Computed values

formula, space group, system, functional, remark, result
orthorhombic AgCoF4, "Cmmm, no. 65", -, HSE06, not the ground state, total magnetic moment per atom 0.7 Bohr magnetons per atom
half-Heusler HfRhAs, -, -, GAM, without LO-TO splitting, highest phonon wavenumber at q = 0 (without LO–TO splitting) 202 cm⁻¹
Zr3Pt2AuAl3, P-62m, "(10-10) surface, 5.9 Å film", HSE06, doubtful: it includes the strain energy of another functional's geometry, surface energy per unit area 2.2 J/m^2
rhombohedral Ba6PtAu2Zn, "R3, no. 146", "neutral gold vacancy (next to 6 Ba and 1 Pt), 30-atom cell, from the pure elements", PBEsol, -, defect formation enthalpy ΔHf 1.1 eV
wurtzite InSb, -, "palladium-on-indium substitution, 25% Pd", HSE06, -, calculated energy separation between the highest filled and lowest empty states 0.000 eV
tetragonal Mg2ZnO3, "P4/nmm, no. 129", -, r²SCAN, -, calculated smallest valence-to-conduction band gap at the same k-point 3.946 eV
monoclinic ScPdIn2, "C2/m, no. 12", -, HSE12, -, calculated E_gap 0.0 eV
Fr2TeS2, Cmc21, -, PET-MAD-S 1.6 (machine-learned potential), -, bulk elastic modulus 13 GPa
trigonal Hf3TaSe8, "P-3m1, no. 164", -, SOGGA11, -, average DOS within approximately ±0.4 eV of the Fermi level 0.239 states/eV per atom
trigonal LiTiTe2, "P-3m1, no. 164", -, PBEsol+DMFT, -, maximum dynamically screened moment of a d shell in the paramagnetic state 0.597 μ_B; largest instantaneous d-electron local moment 1.671 μ_B; quasiparticle mass enhancement 1.586
cubic Sc6Al2O, "Fm-3m, no. 225", -, PBEsol, -, bulk elastic modulus 84 GPa
cubic AgCr4AlS8, "F-43m, no. 216", "neutral chromium vacancy, 28-atom cell", HSE06, not the ground state; doubtful, calculated largest energy gap near the Fermi level 0.595 eV
orthorhombic Al3P2As, "Cmc2_1, no. 36", "cadmium-on-aluminum substitution (site 2 of 3), 1 in 36", HSE06, doubtful, substitutional energy 2.3 eV
trigonal ordered Hg0.25Zn0.75Se, "P3m1, no. 156", "silver-on-mercury substitution, 1 in 4", MACE-MPA-0 (machine-learned potential), -, substitutional energy 0.3 eV
tetragonal Sc6C2Bi3, "I4/mmm, no. 139", -, PET-OMat-S (machine-learned potential), -, atomic volume 22 Å3/atom
(100) orthorhombic CaRhBi surface, "Pnma, no. 62", 14.6 Å film, BEEF-vdW, doubtful: it includes the strain energy of another functional's geometry, surface energy per unit area 0.7 J/m^2
ZrNi2Te3, P21/m, -, r2SCAN+D3(BJ), -, mean nearest-neighbour (NN) distance of zirconium for a coordination number of 10 2.886 Å
InGaSe2, Imm2, "sheet, 2 layers", rev-vdW-DF2, -, conduction band minimum below the vacuum level 4.7 eV
HfZr3Ni4Ga2Sb2, C2, -, HSE06, -, formation enthalpy -0.8 eV per atom
hexagonal Fe2Co, "P-6m2, no. 187", -, r²SCAN, "doubtful: a missing or small moment may come from starting with too little spin, or none", average DOS within approximately ±0.2 eV of the Fermi level 1.452 states/eV per atom
Ag2AsSe3, Imm2, "(010) surface, 18.0 Å film", BLYP, -, work function 4.9 eV
cubic ZrCu2Zn, "Fm-3m, no. 225", "neutral zirconium antisite on the zinc site, 32-atom cell, from the pure elements", PET-OMat-S (machine-learned potential), -, defect formation enthalpy ΔHf 1.4 eV
(001) tetragonal FrRb2TaTe4 surface, "I-42m, no. 121", 9.2 Å film, r2SCAN+SOC, doubtful: it includes the strain energy of another functional's geometry, surface energy per unit area 0.1 J/m^2
Pd6CuZn2, Fmmm, "(100) surface, 6.0 Å film", HSEsol, -, average DOS within approximately ±0.2 eV of the Fermi level 0.239 states/eV per atom